Q: What does r2SCAN give for Li2CaGdF8 (space group I-4)?
A: The mean atomic volume is 12.2 A^3/atom.

Q: What does r2SCAN give for WNiPt6 (space group I4/mmm)?
A: The mean atomic volume is 14.8 A^3/atom.

Task: estimate the r2SCAN result for SrCa3Rh (space group P-1).
Answer: mean atomic volume 36.0 A^3/atom

Task: estimate the r2SCAN+rVV10 result for MnTiSe3 (space group P2_1/m).
Answer: mean atomic volume 21.8 A^3/atom

Q: What does r2SCAN+rVV10 give for TlBa2SbS5 (space group Cmc2_1)?
A: The mean atomic volume is 26.9 A^3/atom.

Q: What does r2SCAN+rVV10 give for MgSn2Sb2 (space group Cmc2_1)?
A: The mean atomic volume is 28.5 A^3/atom.

Q: What does r2SCAN give for Ba2Au4Ge3Bi (space group P-4m2)?
A: The mean atomic volume is 24.3 A^3/atom.

Task: estimate the r2SCAN result for YPd6In5 (space group Cmmm).
Answer: mean atomic volume 18.0 A^3/atom

Q: What does r2SCAN+rVV10 give for C12H16CaCl2N4O4 (space group C2/c)?
A: The mean atomic volume is 10.3 A^3/atom.

Task: estimate the r2SCAN result for Th6TcPb2 (space group P-62m).
Answer: mean atomic volume 29.8 A^3/atom

Q: What does r2SCAN give for Sc6Ag5Au (space group Cmmm)?
A: The mean atomic volume is 19.8 A^3/atom.

Q: What does r2SCAN+rVV10 give for C12H11N3O7 (space group P-1)?
A: The mean atomic volume is 9.5 A^3/atom.